{"formula": "GaP (gallium(III) phosphide)", "case": "H_i defect, charge 0, spin 1/2, about C3v symmetry, nucleus: P with 4 Ga at 2.35 to 2.36 Å, 4.52 Å from the atom with the most spin, mean of 6 alike", "xc": "DD-PBE0 on HSE06 geometries", "remark": "this charge is never the stable one; the isotropic part lacks core polarization", "isotropic component of the phosphorus-31 hyperfine tensor [MHz]": 12.1, "³¹P anisotropic hyperfine coupling constant b (A∥ = a + 2b) [MHz]": 2.14}